Task: estimate the DFT-r2SCAN result for Mg₃Ga₂Al₃ in No. 194.
Answer: ρλ product along the least favorable axis 23.6 ×10⁻¹⁶ Ω m²

Q: What does DFT-r2SCAN give for Hf₄Ti₂In₃ in No. 12?
A: The ρλ product along the least favorable axis is 31.2 ×10⁻¹⁶ Ω m².